Calculations on an In atom (bonded to 6 O at 2.10 to 2.36 Å) in amorphous indium gallium zinc oxide with an atomic ratio of In:Ga:Zn = 2:1:2 (quenched structure 4, no defects) with r2SCAN (remark: such values missed their lab check, which had only other elements; a learned potential made the glass) yield an indium-115 quadrupolar coupling C_Q of -214 MHz and an electric-field-gradient (EFG) asymmetry η of 0.24.